triclinic SrZnCrP2O8 (P-1, No. 2) was studied in r²SCAN+U, where its magnetic moment equals 0.0 μB/atom.
The Mössbauer hyperfine parameters of 99Ru in monoclinic RuCo3La8 (Cm, No. 8) was studied in DFT-r2SCAN, where its δIS (Ru, rel. to Ru metal) equals 0.10 mm/s, its e²qQ for Ru equals -0.16 mm/s, its principal component of the electric field gradient at the ruthenium site equals -2.07 ×10²¹ V/m² and its electric field gradient asymmetry η at the ruthenium nucleus equals 0.15.